ZnPtUO6 in P312, No. 149 / HSE / E_form -1.9 eV per atom
ThBe2Si2 in I4/mmm, No. 139 / r2SCAN+rVV10 / magnetic moment per atom 0.0 μB per atom
ScNi2Si2 in I4/mmm, No. 139 / r²SCAN / E_form -0.8 eV per atom
ReTc5Sn2As12 in Fmm2 / r2SCAN, of the electrons alone, at long wavelengths / birefringence Δn 0.015 / index of refraction (n) 4.936
CsGaSe2 in C2/c, No. 15 / r²SCAN / E_form -1.2 eV per atom
PdH in Fm-3m / GGA-PBEsol / magnetic moment per atom 0.0 μB per atom
Sn4Sb5Te3 in Cm, no spin / r2SCAN+rVV10 / E_form -0.1 eV per atom
BaIn4I6 in I4/mmm, No. 139 / r2SCAN+rVV10 / pressure coefficient of the mean refractive index 81.98 10⁻³ per GPa / max. stress optical coefficient (SOC) 114.2 per TPa / max. AOFM for longitudinal acoustic waves 207.99 10⁻¹⁵ s³/kg / largest Brillouin scattering figure of merit n⁷p²/ρv 2047.4 10⁻⁹ m² s/kg
ScAc3O6 in R3, No. 146 / HSE / calculated direct band gap 5.26 eV
orthorhombic HgO / r2SCAN+rVV10 (remark: without LO-TO splitting) / highest optical phonon frequency at Γ 588 cm-1
HfGeTe3 in C2/m, No. 12 / r2SCAN+rVV10 / calculated direct band gap 0.17 eV
Rb2Ga12Se13 in P1, No. 1 / r2SCAN+rVV10 / calculated bandgap energy 2.1 eV
LaMg2Si2 in P4/mmm, No. 123 / GGA-PBEsol / line resistivity at 8 nm linewidth and 300 K (square cross-section) 40.6 μΩ·cm
AgAlP2S6 in C2, No. 5 / rev-vdW-DF2 / crystallographic density Dx 3.18 g cm⁻³ / energy above the lowest-energy combination of other phases -15 meV per atom
TlCaBr2Cl in Amm2, No. 38 / r2SCAN+rVV10 / crystallographic density Dx 4.29 g cm⁻³ / energy above the lowest-energy combination of other phases 66 meV per atom / cohesive energy of the solid 3.63 eV per atom
InSb2S4Cl in C2/m, No. 12 / r2SCAN+rVV10 / conduction-band density of states effective mass 1.00 m_0 / effective electron mass mn* in the direction of lowest mass 0.19 m_0 / electron effective mass in the heaviest direction 2.18 m_0 / CB to CB+1 separation ΔE at the CBM k-point 0.29 eV / hole density-of-states effective mass 2.04 m_0 / mh* along the lightest direction 0.94 m_0
GaSF in P-6m2, No. 187, gap: HSE06, wavelength: 589, thickness: 500 / PBE with independent particles and HSE06's gap, at 589 nm / real refractive index (589 nm) 2.18 / birefringence at 589 nm 0.505
Sr5Al5Si3H2 in R3m, No. 160 / linear response in r2SCAN / electron-phonon coupling constant λ (r2SCAN) 0.49
LiSr2MnH6 in R-3m, No. 166 / r2SCAN+rVV10 / V/N 10 Å3/atom
ScZnAl in Imma, No. 74 / r²SCAN / crystallographic density Dx 4.42 g cm⁻³ / cohesive energy of the solid 3.50 eV per atom / electronic DOS g(EF) 0.73 per eV per atom
LaCoC2 in Cc, No. 9 / r²SCAN / V/N 14 Å3/atom
LiSnF3 in R3m / rev-vdW-DF2 / E_form -2.6 eV per atom
CaYNi2As2 in P63/mmc / r²SCAN / solar absorption efficiency of a flat surface 53 % / localised surface plasmon Q factor (−ε1/ε2) for 633 nm light 0.00 / spectral reflectance at 633 nm 42 % / visible light transmission (VLT) at 10 nm film thickness 38 % / reflectance contrast between polarisations at 633 nm 1 points / ⟨ε2^inter⟩ (λ = 800–2500 nm) 21.7
Sn3O4 in C2/m, No. 12 / r2SCAN, of the electrons alone / birefringence Δn 0.395 / index of refraction (n) 2.453